Computed values

With DFT-r2SCAN, we obtain for Ir6NiCr (#123) a magnetic moment at the Cr site of -2.26 Bohr magnetons and a magnetic moment at the Ni site of 0.92 Bohr magnetons.
Calculations on SnZn2Sr2Si (#187) with DFT-HSE06 yield a calculated electronic band gap of 0.0 eV.
Calculations on PdAg5Te6 (#12) with r²SCAN+rVV10 yield an Ag 4d orbital occupancy per atom of 9.8, a DOS-weighted average of E − EF over occupied Ag 4d states of -4.55 eV, a Pd 4d orbital occupancy per atom of 9.2, a DOS-weighted average of E − EF over occupied Pd 4d states of -3.47 eV, a Te 5s orbital occupancy per atom of 1.9 and a DOS-weighted average of E − EF over occupied Te 5s states of -11.48 eV.
Calculations on kurnakovite (MgB3O3(OH)5·5H2O) with r²SCAN+rVV10 yield a magnesium electric field gradient (Vzz) of -0.88 ×10²¹ V/m², a ηQ(Mg) of 0.59, an absolute value of eQV_zz/h at the magnesium nucleus of 4.24 MHz and a position of the highest-frequency peak in the magnesium NQR spectrum of 1.20 MHz.
Calculations on Au2MgSr2 (#71) with DFT-r2SCAN yield a cell volume per atom of 28 Å³ per atom.
Calculations on CuF2 (#62) with r²SCAN+U yield an energy above hull (E_hull) of 54 meV atom⁻¹ and a crystal density of 4.80 g cm⁻³. Measurements on CuF2 (P21/c) find a density of 4.85 g/cm³.
With r²SCAN + spin-orbit coupling, we obtain for AlHCl4 (#15) a SOC-induced valence-band spin splitting of 0.00 meV, an α (VB spin splitting) of 0.00 eV Å, a spin splitting ΔCB of 0.00 meV and a CB spin-splitting coefficient α of 0.00 eV Å.
Calculations on Fe2AgTlCl8 (#148) with r²SCAN+U+rVV10 shifted to the HSE06 gap yield a direct absorption onset at α = 1 μm⁻¹ of 2.87 eV, a calculated offset of the absorption onset above the band gap of 0.00 eV, a direct absorption onset at α = 10 μm⁻¹ of 2.97 eV, an α at 589 nm (direct transitions only) of 0.00 per μm and a η_max of an ideal 0.5 μm thick solar cell (direct transitions only) of 5.4 %.
Calculations on Fe2RaSe3 (#6) with r²SCAN+rVV10 yield an average atomic basin volume of radium from Bader analysis of 32.0 Å³, an average atomic basin volume of iron from Bader analysis of 12.6 Å³ and an average atomic basin volume of selenium from Bader analysis of 31.9 Å³.
Calculations on C26H16CuN4O4 (#2) with r²SCAN+rVV10 yield an electron effective mass me* at 4° to [1−10] of 9.0 m_0.
Calculations on AlMg3 (#139) with DFT-r2SCAN yield a Re(ε) at 633 nm of -33 and an ε″(633 nm) of 16.
With DFT-r2SCAN, we obtain for YRhPtZn (F-43m) a R at λ = 450 nm of 48 %, a R at λ = 550 nm of 54 %, a R at λ = 633 nm of 57 % and a R at λ = 650 nm of 58 %.
Calculations on Hg4I (#12) with r²SCAN+rVV10 yield a Hg 5d orbital occupancy per atom of 10, a DOS-weighted average of E − EF over occupied Hg 5d states of -6.71 eV, an I 5p orbital occupancy per atom of 5.6 and a DOS-weighted average of E − EF over occupied I 5p states of -2.39 eV.
Calculations on Na5CaTaP4 (Cc) with DFT-r2SCAN yield an enthalpy of formation of -0.8 eV atom⁻¹.
Calculations on IrCuCsBr6 (#5) with r²SCAN+rVV10 yield a magnetic moment at the Cu site of 0.48 Bohr magnetons and a magnetic moment at the Ir site of 0.09 Bohr magnetons.
Calculations on Rb3PrPm2O6 (C2/m) with DFT-HSE06 (remark: 4f levels left out) yield a calculated electronic band gap of 4.8 eV.
With DFT-r2SCAN, we obtain for CaCuGa2Al (I-4m2) an absolute value of eQV_zz/h at the copper nucleus of 4.22 MHz, a position of the highest-frequency peak in the copper NQR spectrum of 2.11 MHz, a gallium electric field gradient (Vzz) of 2.12 ×10²¹ V/m², a ηQ(Ga) of 0.29, an absolute value of eQV_zz/h at the gallium nucleus of 8.75 MHz and a position of the highest-frequency peak in the gallium NQR spectrum of 4.43 MHz.
Calculations on AlScY2 (#44) with DFT-r2SCAN yield an ε2^inter(3 eV) of 12 and an ε2^inter(5 eV) of 6.0.
With r²SCAN+rVV10, we obtain for SnAuTe3 (#2) a DOS-weighted average of E − EF over occupied Te 5s states of -11.33 eV, a Te 5p orbital occupancy per atom of 4.2 and a DOS-weighted average of E − EF over occupied Te 5p states of -2.89 eV.
With DFT-r2SCAN, we obtain for SrPt3As (P4mm) a Pt 5d orbital occupancy per atom of 9.0, a DOS-weighted average of E − EF over occupied Pt 5d states of -3.38 eV, an As 4s orbital occupancy per atom of 1.6, a DOS-weighted average of E − EF over occupied As 4s states of -12.51 eV, an As 4p orbital occupancy per atom of 3.6 and a DOS-weighted average of E − EF over occupied As 4p states of -5.14 eV.
Calculations on Sn2PaK3Te6 (#12) with r²SCAN+rVV10 yield an electron effective mass for density of states calculations of 23 m_0, a 300 K effective density of conduction-band states NC of 2.7e+21 cm⁻³, an energy separation to the next conduction band of 0.07 eV, an effective mass of a hole (m*h) of 0.86 m_0, a hole DOS mass mdh of 2.6 m_0 and a valence band effective density of states Nv at room temperature of 1e+20 cm⁻³.
With DFT-r2SCAN, we obtain for In4Au2YCa (#38) a Re(ε) at 633 nm of -2.1 and an ε″(633 nm) of 27.
Calculations on VNpBa2O6 (#225) with DFT-r2SCAN yield an electron effective mass for density of states calculations of 6.6 m_0, a 300 K effective density of conduction-band states NC of 4.2e+20 cm⁻³, an E(next same-spin CB) − E(lowest CB) of 0.00 eV, a spin splitting between the conduction band edges of 0.22 eV, an effective mass of a hole (m*h) of 5.6 m_0 and a hole DOS mass mdh of 6.4 m_0.
With DFT-r2SCAN, we obtain for In3Mg5Ba2 (#115) a bare plasma frequency ωpl of 4.06 eV, an RMS Fermi velocity of 5.96 ×10⁵ m/s, a bulk resistivity × electron mean free path of 18.9 ×10⁻¹⁶ Ω m², a min. plasma freq. of 2.97 eV, a ħω_p (max) of 4.50 eV and an electrical resistivity times electron mean free path (ρ·λ) for transport along the best axis of 15.4 ×10⁻¹⁶ Ω m².